AK13 predicts that Al4B3P3As4 [R3m] (-0.75% uniaxial strain along [0001]) has a calculated band gap of 0.85 eV. r2SCAN gives V5Au7 [C2/m] (remark: doubtful) a magnetic moment per atom of 0.23 μB/atom. PBEsol gives HfZr2NbS8 [I4/mmm] a V/N of 19.1 Å3/atom. PBEsol+SOC gives Mn2NiMg3 [P4/mmm] a density of electronic states g(E) within roughly 0.2 eV on either side of the Fermi level of 0.747 states/eV per atom, a maximum local spin moment of 3.206 Bohr magnetons and a largest absolute orbital contribution to an atom's magnetic moment of 0.020 Bohr magnetons. r2SCAN predicts that Cd2Zn2Hg2S3Se3 [P1] (P1 ordered phase, 50% dissimilar pairs) has a total energy with respect to the Cm-ordered phase of -0.891 meV/atom. r2SCAN gives La3FeInS7 [P63] (remark: not the ground state) a maximum local spin moment of 3.474 Bohr magnetons. PET-OMat-S (machine-learned potential) gives SBN50 (BaSrNb4O12) [P2/m] (+2.4% biaxial strain in (100), no Poisson relaxation) a total energy per atom referenced to zero strain of 12.90 meV/atom and an avg. in-plane stress (+ = tension) of 5.686 GPa. LDA gives Na2LiNiH6 [Fm-3m] a ν_H of 0.204, a longitudinal wave velocity of the polycrystalline aggregate of 6.176 km s⁻¹, a transverse sound velocity v_t of the polycrystalline aggregate of 3.765 km s⁻¹ and a θ_D^el of 609.5 K. PBEsol predicts that Cu2InAlO4 [P2/m] (at 3 GPa) (remark: doubtful) has a mean clamped-ion dielectric constant of 5.521 and a n_avg (long-wavelength limit, mean over directions) of 2.350. PBEsol gives TiVIr6 [P-6m2] a compression modulus of 338 GPa. r2SCAN gives CsVAs2S7 [C2] a magnetic moment per atom of 0.18 μB/atom. r2SCAN gives GeSe2 [Pbcn] a density of electronic states g(E) within roughly 0.4 eV on either side of the Fermi level of 0.132 states/eV per atom.